DFT results

rev-vdW-DF2 with spin-orbit coupling predicts that untwisted double-layer MoS2 with staggered AbA BcB stacking order (out-of-plane pressure of 8 GPa, stacking labeled bottom to top, anions in uppercase) (remark: not checked against measurements) has an energy difference between the two topmost valence bands at K of 146 meV and a difference in mean electrostatic potential at the atomic sites (upper layer minus lower) of -139.7 mV. rev-vdW-DF2//r2SCAN+rVV10 gives MoCl5 adsorbed on a full inhibitor layer of 1,3-dimethylimidazol-2-ylidene (bound by IMe → C5H7N2* + ½ H2; 3.4 per nm²), less one molecule per cell, on bare TiN(100) (1.78 nm² cell) (remark: not checked against measurements; its electronic state is in doubt) a molecular ΔE_ads (negative for binding) of -5.06 eV. transition-state theory on optB88-vdW//r2SCAN+rVV10 predicts that (1-ethyl-1,4-cyclohexadiene)(ethylbenzene)ruthenium adsorbed on AlN(0001) with 75% of the surface Al atoms bearing NH2 and 25% bearing NH3 (1.00 nm² slab cell, gas phase at 10 Pa) (remark: not checked against measurements; crowded by its periodic images; the polar slab has an unscreened field) has a common logarithm of the fraction of sites occupied by the intact molecule at equilibrium at 250 °C, disregarding reactions of -3.8. DFT-r2SCAN gives an O atom (bonded to 1 In and 2 Zn; 3.75 Å from the defect) at interstitial H (charge -1; as a hydroxyl; nearest metals In at 2.5 Å, Zn at 2.5 Å, In at 2.6 Å, In at 2.6 Å and Zn at 2.7 Å) in amorphous indium gallium zinc oxide with an atomic ratio of In:Ga:Zn = 2:1:1 (remark: such values missed their lab check; a learned potential made the glass; metals trap two of the electrons, and in HSE06 such forms are almost never as stable as charge +1) a ¹⁷O quadrupolar coupling constant C_Q of 3.89 MHz and a ηQ of 0.51.